When a Cl atom (bonded to 3 Co of the surface) of the adsorbed product of the step BCl3 → BCl2* + Cl* on bare Co(0001) (coverage 1.19 per nm²) is calculated with r2SCAN+rVV10 (remark: the product may have lower forms), the min. Cl-Co bond length (to surface) is 2.32 Å, the maximum bond length r_max(Cl–Co_surf) is 2.36 Å and the vertical distance above the highest heavy atom of the adsorbate-free surface is 1.9 Å.